We ran GW (G0W0 from r2SCAN) on Zn3Cd3S2SeTe3 (space group Cm) and found that its theoretical energy band gap is 1.7 eV. We ran SOGGA on the (001) surface of NbSn2 (space group I4/mmm) (18.5 Å film) and found that its theoretical energy band gap is 0.0 eV. Measurements on bulk NbSn2 (Fddd) find a band gap of 0 eV (a metal, no gap). We ran r2SCAN on MnNiS4 (space group C2/m) and found that its theoretical energy band gap is 0.0 eV. When the ordered Hg0.6Zn0.4Se0.4Te0.6(010) surface (space group Cm, no. 8) (film thickness 4.3 Å) is calculated with HSE06, the theoretical energy band gap is 2.4 eV. We ran r2SCAN+rVV10 on TeAsCl (space group P63mc, no. 186) and found that its theoretical energy band gap is 1.2 eV. When the V3N2(0001) surface (space group R-3c, no. 167) (film thickness 9.4 Å) is calculated with HSE06, the theoretical energy band gap is 0.0 eV. When the Nb3WMo6(010) surface (space group P21/m, no. 11) (film thickness 6.7 Å) is calculated with HSE12s, the theoretical energy band gap is 0.0 eV. We ran r2SCAN on the (100) surface of LaAg2Si2 (space group I4/mmm) (4.3 Å film) and found that its theoretical energy band gap is 0.0 eV. When Pd3Pt2Ag3 (space group Amm2) is calculated with HISS, the theoretical energy band gap is 0.0 eV. We ran mBEEF on the Na2ZrSe3(010) surface (space group C2/m, no. 12) (film thickness 12.0 Å) and found that its theoretical energy band gap is 1.4 eV. We ran M06-SX on Sn2Si3GeSe12 (space group P1, no. 1) and found that its theoretical energy band gap is 2.5 eV. We ran HSE06 on Sc3Ir2Co (space group Cmmm, no. 65) and found that its theoretical energy band gap is 0.0 eV. When the In3AsS3(010) surface (space group Cm, no. 8) (film thickness 6.1 Å) is calculated with HSE03, the theoretical energy band gap is 1.7 eV. We ran HSE06 on a (001) film of La3RhSe2 (about 9 Å thick (on the ordered crystal's own axes)) and found that its theoretical energy band gap is 0.0 eV. When ZrTi2Pt3Si3 (space group P3m1, no. 156) is calculated with HSE06, the theoretical energy band gap is 1.7 eV. When the (010) surface of CoFe2Se4 (space group C2/m) (8.7 Å film) is calculated with r2SCAN (remark: doubtful), the theoretical energy band gap is 0.0 eV. When KScS2 (space group R-3m, no. 166) is calculated with HSE06, the theoretical energy band gap is 2.8 eV. We ran HSE06 on MgNb2Rh3 (space group P4/mmm, no. 123) and found that its theoretical energy band gap is 0.0 eV. We ran r2SCAN+rVV10 on the (110) surface of SrNiIn4 (space group Cmcm) (12.9 Å film) and found that its theoretical energy band gap is 0.0 eV. We ran HISS on Pb3Sn2SeTe4 (space group I4/mmm, no. 139) and found that its theoretical energy band gap is 0.4 eV. We ran HSE06 on a slab model of the (11-20) surface of ordered W0.5Mo0.5Ge (thickness ~10 Å, C replacing the outermost Ge atoms) and found that its theoretical energy band gap is 0.0 eV. We ran BEEF-vdW on Mn7As2P2 (space group Amm2, no. 38) and found that its theoretical energy band gap is 0.0 eV. When PtSi2 (space group Fm-3m, no. 225) is calculated with PBEsol, the theoretical energy band gap is 0.0 eV. We ran rev-vdW-DF2 on HfZrTiS3Se3 (space group Cm, no. 8) (remark: doubtful: the gap is so narrow that the bands may be crossed or inverted) and found that its theoretical energy band gap is 0.1 eV.